A Ga atom (bonded to 5 O; 3.68 Å from the defect) at an O vacancy holding two H (charge 0; as two H on metals; the missing O was bonded to 3 Zn; nearest metals Zn at 1.6 Å, Zn at 2.1 Å, Zn at 2.3 Å, Zn at 3.1 Å and In at 3.7 Å) in a-InGaZnO₄ (cooling rate 270 K/ps) was studied in HSE06 on r²SCAN geometries (remark: such values missed their lab check; a learned potential made the glass), where its ⁷¹Ga QCC (C_Q) equals 25.9 MHz.